DFT results

## rutile SnO2 [P42/mnm], In on Sn's site, charge 0, spin 1/2, about Cs symmetry, nucleus: Sn with 6 O at 2.04 to 2.07 Å, 4.74 Å from the atom with the most spin
r²SCAN on HSE06 geometries results
remark: the isotropic part lacks core polarization
¹¹⁹Sn isotropic hyperfine parameter: 22.3 MHz
¹¹⁹Sn dipolar hyperfine coupling T (A∥ = a_iso + 2T): 0.43 MHz